When a surface Ru atom (bonded to H and 9 Ru; 1.2 Å below the adsorbate-free surface's top heavy atom; one of 2 alike) beside intact adsorbed HfCp(NMe2)3 on O-precovered Ru(0001) (0.25 ML, hcp sites, 2×2) (surface concentration Γ = 0.99 nm⁻²) is calculated with PBEsol ΔSCF on r2SCAN+rVV10 geometries (remark: its lab check passed, but had no case like this), the binding energy of the Ru 3d5/2 photoemission line (zero at the Fermi level, calibrated using one measured line) is 279.61 eV and the Ru 3d5/2 binding energy shift relative to the substrate peak is -0.38 eV.